orthorhombic Lu3Ru (Pnma) by r2SCAN => G-modulus 35 GPa, modulus of elasticity 91 GPa
Ca4As2S (I-42d) by r2SCAN => G-modulus 29 GPa, modulus of elasticity 73 GPa